Simulation summary

Formula	Space group	Case	Theory	Result
TcF2Cl2	#65	neutral chlorine-on-technetium antisite (Cl_{Tc}), 30-atom simulation cell	r2SCAN-L	mean density of states in a window of roughly ±0.4 eV centred on E_F 0.874 states/eV per atom
Cu4Ni	I4/m	-	r²SCAN	mean density of states in a window of roughly ±0.4 eV centred on E_F 0.472 states/eV per atom; Voigt–Reuss–Hill shear modulus 64.25 GPa; Young's modulus (Voigt–Reuss–Hill average) 171.9 GPa; elastic modulus C11 245.0 GPa; elastic modulus C12 130.9 GPa; elastic modulus C13 153.7 GPa
MgRh2	#227	-	SG4	mean density of states in a window of roughly ±0.4 eV centred on E_F 1.105 states/eV per atom
Mn10B4GaGe	I422	-	PBEsol	mean density of states in a window of roughly ±0.4 eV centred on E_F 0.833 states/eV per atom; electron spin polarization in an energy window around E_F 24.40 %; maximum site-projected spin moment 1.558 μ_B; alloy formation enthalpy from the I4/mcm parent compounds Mn5B2Ga and Mn5B2Ge -1.535 meV atom⁻¹
YSc2N	R-3m	neutral Y-on-Sc antisite, 36-atom cell	r²SCAN	mean density of states in a window of roughly ±0.4 eV centred on E_F 0.960 states/eV per atom
Ti2Si	#140	substitutional carbon on the silicon site (C_{Si}), 1/8 substitution	BEEF-vdW	mean density of states in a window of roughly ±0.4 eV centred on E_F 0.703 states/eV per atom
BaPtP2	#10	substitutional copper on the platinum site (Cu_{Pt}), 1/8 substitution	HSE06	mean density of states in a window of roughly ±0.4 eV centred on E_F 0.120 states/eV per atom
ZrCoCuSi2	#22	-	PBEsol	mean density of states in a window of roughly ±0.4 eV centred on E_F 0.653 states/eV per atom
Ti3B4	#12	substitutional silver on the titanium site (Ag_{Ti}) (7-fold site), 1/15 substitution	r2SCAN+SOC	mean density of states in a window of roughly ±0.4 eV centred on E_F 0.348 states/eV per atom
Sc4CN	P2/m	neutral Sc vacancy (next to 1 C and 2 N), 24-atom cell	HSE06	mean density of states in a window of roughly ±0.4 eV centred on E_F 0.494 states/eV per atom
Pd6NiAu2Sn6	#156	substitutional indium on the tin site (In_{Sn}) (site 4 of 6), 1/18 substitution	r2SCAN+SOC	mean density of states in a window of roughly ±0.4 eV centred on E_F 0.389 states/eV per atom
Mg15Sb	P-6m2	Ag substituting for Mg (site 2 of 5), 1 in 45	HISS	mean density of states in a window of roughly ±0.4 eV centred on E_F 0.312 states/eV per atom